| formula | system | functional | remark | result |
|---|---|---|---|---|
| reaction Mo(CH2CHCH2)Cp(CO)2* → Mo(cyclo[CCHCHCHCH])(CH2CHCH2)(CO)2* + H* on Mo(321) precovered with 10.8 H per nm² | 1.67 nm² cell | rev-vdW-DF2 | this method missed its lab check on clean surfaces' barriers; an adsorbate's ring lies on the surface, and has nearly left its metal; the barrier may be too high, as the path starts above the reactants' lowest state; the barrier may be too low, as DFT didn't follow the whole path | forward activation barrier from the adsorbed reactant 0.94 eV |
| reaction Ru(EtCp)(dmpd)* → Ru(EtCp)* + dmpd* on Ru(0001) precovered with 7.5 NH per nm² | 1.59 nm² cell, dmpd: 2,4-dimethylpentadienyl | optB88-vdW//rev-vdW-DF2 | the same calculation in rev-vdW-DF2 missed its lab check on clean surfaces' barriers; the layer has a lower arrangement that the search missed; DFT didn't follow the whole path | forward activation barrier from the adsorbed reactant 1.76 eV; TS energy vs. gas-phase reactant 0.69 eV |
| cyclo[CCCH2CH2CHCHCH2CH2]* → cyclo[CCCH2CH2CCHCH2CH2]* + H* on Ir(100) | - | r²SCAN+rVV10//rev-vdW-DF2 | the same calculation in rev-vdW-DF2 missed its lab check | forward activation barrier from the adsorbed reactant 0.16 eV |
| reaction Si2H6* → 2 SiH3* on Rh(211) precovered with 1.7 hfac per nm² | 1.78 nm² cell, hfac: hexafluoroacetylacetonate | rev-vdW-DF2 | this method missed its lab check on clean surfaces' barriers; an adsorbed state may be short-lived; only a state on top of the layer, and a chemisorbed one may have been missed; it may split as it lands; the layer has a lower arrangement that the search missed; the layer rearranges into a higher form than its reference, and a lower one may exist; the search may have missed a lower arrangement of the layer; the path may rise further; only an estimate, as no saddle converged | forward activation barrier from the adsorbed reactant 0.28 eV |